Calculated properties

fluorine-functionalized amorphous SiO<sub>2</sub> at a coverage of 4.1 F/nm², reaction F* + RuO4 → RuO4F* (bound by one of its O in the place of that F), 1.45 nm² of surface per supercell / ωB97M-V//r²SCAN+rVV10 (remark: not checked against measurements; its electronic state is in doubt; one patch of a glass that a learned potential made; the product is barely a minimum; the slab has a lower form) / reaction energy (from the separated reactants to the adsorbed products): 1.16 eV
splitting of cyclo[CH(O)CH<sub>2</sub>CH<sub>2</sub>CHCHCH] into cyclohexa-1,3-diene and atomic oxygen on ruthenium (10-15) (all species adsorbed), chd: 1,3-cyclohexadiene / harmonic transition-state theory on RPBE//rev-vdW-DF2 / log10 of the forward rate constant in s⁻¹ (200 °C): 11.6 / log10 of the forward rate constant in s⁻¹ (300 °C): 11.9 / log10 of the forward rate constant in s⁻¹ (400 °C): 12.2 / log10 of the backward rate constant in s⁻¹ (300 °C, per site at unit coverages): -3.2